1. face-centered cubic metallic silver, +1.5% [001]/[110] shear strain: EAM (force field) E_strain 0.682 meV atom⁻¹, shear stress component 0.852 GPa
2. dimagnesium silicide in No. 225, -3% [001] uniaxial strain: PET-OMat-S (machine-learned potential) E_strain 6.788 meV atom⁻¹, uniaxial tensile stress (negative in compression) -3.321 GPa
3. wurtzite gallium mononitride in No. 186, ε_biax = +1.5% in the (0001) plane, all other strains zero: PBE E_strain 6.903 meV atom⁻¹, ⟨σ∥⟩ (tension positive) 6.362 GPa
4. GaAl2NP2 in P3m1, -2.25% biaxial strain in the (0001) plane: r²SCAN E_strain 12.75 meV atom⁻¹, ⟨σ∥⟩ (tension positive) -5.528 GPa
5. SrMg2Sb2 in No. 164, +1% biaxial strain parallel to (0001): PBEsol E_strain 1.612 meV atom⁻¹, ⟨σ∥⟩ (tension positive) 0.872 GPa
6. body-centered cubic molybdenum, +1% [111] uniaxial strain: PET-MAD-S 1.6 (machine-learned potential) E_strain 1.144 meV atom⁻¹, uniaxial tensile stress (negative in compression) 2.396 GPa
7. zinc blende cadmium(II) telluride, ε_biax = +3% in the (001) plane, all other strains zero: PBEsol E_strain 14.64 meV atom⁻¹, ⟨σ∥⟩ (tension positive) 2.317 GPa
8. rutile tin(IV) oxide, -1% [001] uniaxial strain: AM05 E_strain 1.137 meV atom⁻¹, uniaxial tensile stress (negative in compression) -2.909 GPa
9. galena (lead monosulfide) in No. 225, +2.4% biaxial strain parallel to (001): PBEsol E_strain 13.33 meV atom⁻¹, ⟨σ∥⟩ (tension positive) 3.301 GPa
10. ordered Mg0.5Zn0.5O in No. 160, +1.5% biaxial strain parallel to (0001): PET-MAD-S 1.6 (machine-learned potential) E_strain 4.546 meV atom⁻¹, ⟨σ∥⟩ (tension positive) 3.953 GPa
11. yttrium hypocarbide in No. 166, uniaxial ε_[0001] = +3%, ε⊥ = 0: PET-OMat-S (machine-learned potential) E_strain 5.005 meV atom⁻¹, uniaxial tensile stress (negative in compression) 2.259 GPa
12. zinc blende boron monophosphide in No. 216, -1% [110] uniaxial strain: PBEsol E_strain 1.447 meV atom⁻¹, uniaxial tensile stress (negative in compression) -3.932 GPa
13. O3-sodium cobalt oxide, -0.5% biaxial strain parallel to (0001): LDA E_strain 0.573 meV atom⁻¹, ⟨σ∥⟩ (tension positive) -2.076 GPa
14. diamond-cubic Ge in Fd-3m, +1.5% biaxial strain in the (001) plane: Tersoff (force field) E_strain 4.761 meV atom⁻¹, ⟨σ∥⟩ (tension positive) 2.200 GPa
15. Hf2Au in No. 139, +1.6% biaxial strain parallel to (001): PET-OMAD-S (machine-learned potential) E_strain 1.798 meV atom⁻¹, ⟨σ∥⟩ (tension positive) 0.924 GPa
16. Si2CSn in No. 42, uniaxial ε_[001] = +2%, ε⊥ = 0: PBEsol E_strain 3.844 meV atom⁻¹, uniaxial tensile stress (negative in compression) 3.402 GPa